Simulation summary

GaAs(110) surface carrying 1.5 adsorbed hydrogen atoms per nm², with no adsorbates beforehand, removal of one surface atom as GaH(g), 1.35 nm² slab cell | rev-vdW-DF2//r²SCAN+rVV10 (remark: not checked against measurements; an upper bound) | removal energy (at the easiest site found, with any ligands taken from the surface) 3.01 eV
cubic BN (F-43m) with Ge/(Ge+N) = 1.56% (1.3×10²¹ cm⁻³), non-SOC calculation, ordered array of charge-neutral dopants, undoped r2SCAN cell parameters, dopant point group 3m | HSE06 on r²SCAN geometries (remark: not checked against measurements; another form is close in energy, and other methods may prefer it) | calculated mean energy of the second-lowest majority-spin impurity band in the gap (above the valence band edge) 1.84 eV | calculated bottom of the second-lowest majority-spin impurity band in the gap (above the valence band edge) 1.68 eV | calculated top of the second-lowest majority-spin impurity band in the gap (above the valence band edge) 2.01 eV | filling of the second-lowest majority-spin impurity band in the gap 100 % | share on Ge of the second-lowest majority-spin impurity band in the gap 33 % | share on Ge's neighbors of the second-lowest majority-spin impurity band in the gap 27 %
NbSi₂ (P6₂22, #180), free-standing wire, 1.01 nm across and running along [0001],, Nb₁₂Si₂₄ per period, 36 atoms in total | DFT (r2SCAN) (remark: partly reconstructed from the ideal cut; magnetic here, unlike the bulk, perhaps spuriously; functionals differ widely on its moments; its moments gain little, and may vanish with more k-points) | density of states at the Fermi level 0.431 states/(eV atom)
the reaction NH3* → NH2* + H* on Mo(321) precovered with 7.2 Cl per nm², 1.11 nm² cell | harmonic transition-state theory on rev-vdW-DF2 (remark: this method missed its lab check on clean surfaces' barriers; any barrier to entering the layer is left out) | log10 of the reaction probability per collision from the gas (300 °C, if the layer doesn't block it) -1.2
In-Zn-O in the amorphous phase (In:Zn at. ratio 1:1), O atom (bonded to 1 In and 3 Zn; 3.43 Å from the defect) (the lower in shift of 2 such) at an O vacancy holding one H (charge -1; as H on metal; the missing O was bonded to 1 In and 2 Zn; nearest metals Zn at 1.7 Å, In at 1.9 Å, Zn at 2.0 Å, Zn at 3.1 Å and Zn at 3.4 Å) | DFT (r2SCAN) (remark: not checked against measurements; a learned potential made the glass; it may ionize in a larger cell; metals trap two of the electrons, and in HSE06 such forms are almost never as stable as charge +1; without the cell's charged background, about 0.2 eV higher per unit of positive charge; with the core hole its sign may differ) | initial-state O 1s binding-energy shift (relative to its element's mean in the defect-free film) -0.16 eV | initial-state O 1s binding-energy shift (relative to the same atom without the defect) -0.16 eV
tetragonal rutile SnO2, Re on Sn's site, in its lowest form at each charge | hybrid DFT (HSE06) (remark: the supercell may bias an open shell's anisotropy; not checked against measurements) | change in formation energy at a hydrostatic volume change of -1.5% (charge +2, Fermi level at the valence band top) -93 meV | change in formation energy at a hydrostatic volume change of +1.5% (charge +2, Fermi level at the valence band top) 85 meV | change in formation energy at -2% biaxial strain in the (001) plane (charge +2, Fermi level at the valence band top) -237 meV | change in formation energy at +2% biaxial strain in the (001) plane (charge +2, Fermi level at the valence band top) 167 meV | change in formation energy at -1% strain under uniaxial stress along [100] (charge +2, Fermi level at the valence band top) -27 meV | change in formation energy at +1% strain under uniaxial stress along [100] (charge +2, Fermi level at the valence band top) 18 meV
α-cristobalite SiO2(101) with 4.9 single silanols per nm², loss peak (mostly the O-H stretch of hydrogen-bonded OH bonded to Hf and Si) in the infrared difference spectrum (after less before, reacting groups only, field normal to the surface, 20 cm-1 line width) of the step O-HfI3* + NH3 → O-HfI2(NH2)* + HI (earlier: HfI4 binds at O-H and loses I as HI), 1.6 nm² cell | r²SCAN+rVV10 (remark: such values missed their lab check in r2SCAN+rVV10; the product may have lower forms) | harmonic wavenumber 3491 cm-1
gas-phase ligand exchange Cu(P(CH3)3)Cp + AlCl3 → Cu(P(CH3)3)Cl + AlCpCl2 | ωB97X-D3(BJ) | Cu-Cl distance (new bond in the first product) 2.11 Å | Cu-Cl Mayer bond order (new bond in the first product) 0.97 | Hirshfeld charge on the Cu in the first product 0.21 e | Al-C distance (new bond in the second product) 2.19 Å | Al-C Mayer bond order (new bond in the second product) 2.18 | Hirshfeld charge on the Al in the second product 0.46 e
a-SiO₂-coated a-InGaZnO₄ (model structure 2), O atom (bonded to 1 Ga at 1.85 Å, 1 Zn at 2.01 Å and 1 In at 2.13 Å; 3.1 Å from the defect's centre; 4.5 Å into the amorphous InGaZnO4 from the interface) at an O vacancy with added F (charge +1; 1.9 Å into the amorphous InGaZnO4 from the interface) in a stack | PBEsol ΔSCF on HSE06 geometries (remark: atoms' shifts narrowly missed their lab check; one small model of the interface) | core-level O 1s binding-energy shift (relative to the mean line inside the amorphous InGaZnO4 without the defect) 0.09 eV | initial-state part of the O 1s shift (relative to the mean line inside the amorphous InGaZnO4 without the defect) 0.20 eV | final-state (screening) part of the O 1s shift (relative to the mean line inside the amorphous InGaZnO4 without the defect) -0.11 eV
Ru(0001), with a full layer of H in fcc hollows, N atom (in C8H23N2Si; bonded to 2 C and Si) of reacted SiH2(NEt2)2 (turned into C8H23N2Si (with H from the slab, on Ru)), coverage 0.63 per nm² | r²SCAN ΔSCF on r²SCAN+rVV10 geometries (remark: not checked against measurements; other products may be lower) | core-level N 1s binding-energy shift (relative to N bonded to 2 C and Si in gaseous SiH2(NEt2)2, after adding the adsorbate-free surface's work function) 0.00 eV | initial-state part of the N 1s shift (relative to N bonded to 2 C and Si in gaseous SiH2(NEt2)2, after adding the adsorbate-free surface's work function) 1.82 eV | final-state (screening) part of the N 1s shift (relative to N bonded to 2 C and Si in gaseous SiH2(NEt2)2, after adding the adsorbate-free surface's work function) -1.82 eV
bare GaN(10-10), I atom (bonded to Ga of the surface) of reacted SiH2I2 (split into H2ISi (on Ga and N) and I (on Ga)), coverage 1.01 per nm² | r²SCAN ΔSCF on r²SCAN+rVV10 geometries (remark: not checked against measurements; other products may be lower) | core-level I 3d5/2 binding-energy shift (relative to I bonded to Si in gaseous SiH2I2) -2.16 eV | initial-state part of the I 3d5/2 shift (relative to I bonded to Si in gaseous SiH2I2) -0.50 eV | final-state (screening) part of the I 3d5/2 shift (relative to I bonded to Si in gaseous SiH2I2) -1.66 eV
In-Ga-O in the amorphous phase (In:Ga at. ratio 1:2), O atom (bonded to 2 In and 2 Ga; to 2 In and 1 Ga without the defect; 2.59 Å from the defect) at an O vacancy with one H 3.6 Å away (charge -1; as H on metal; the missing O was bonded to 1 In and 2 Ga; the metals nearest to the vacant site are In at 1.5 Å, Ga at 1.7 Å, In at 2.5 Å, Ga at 3.0 Å and Ga at 3.3 Å) | LAK on r²SCAN geometries (remark: such values missed their lab check; a learned potential made the glass; metals trap two of the electrons, and in HSE06 such forms are almost never as stable as charge +1; the sign means little, as η is near 1) | quadrupole coupling C_Q of ¹⁷O -1.40 MHz